Simulation summary

α-quartz SiO₂ [P3₂21, no. 154], P substitutional on O, charge state 0, C1 symmetry; PBEsol at r2SCAN's lattice; mean P–Si distance (defect P to 2 Si neighbours): 2.169 Å